Computed values

At the binary-encounter-Bethe (BEB) theory on G0W0 levels//ωB97X-D3(BJ) level, gaseous W(NH3) (name: amminetungsten) (remark: not checked against measurements) shows a total electron ionization cross section at 50 eV of 13.2 Å², a total electron ionization cross section at 70 eV of 12.8 Å², a total electron ionization cross section at 100 eV of 11.7 Å², a total electron ionization cross section at 200 eV of 8.71 Å², a total electron ionization cross section at 500 eV of 4.91 Å² and a total electron ionization cross section at 1000 eV of 2.93 Å². At the binary-encounter-Bethe (BEB) theory on G0W0 levels//ωB97X-D3(BJ) level, gaseous Ru(CO)3 (name: tricarbonylruthenium) (remark: not checked against measurements) shows a total electron ionization cross section at 50 eV of 14.3 Å², a total electron ionization cross section at 70 eV of 15.5 Å², a total electron ionization cross section at 100 eV of 15.6 Å², a total electron ionization cross section at 200 eV of 13.0 Å², a total electron ionization cross section at 500 eV of 8.01 Å² and a total electron ionization cross section at 1000 eV of 4.95 Å².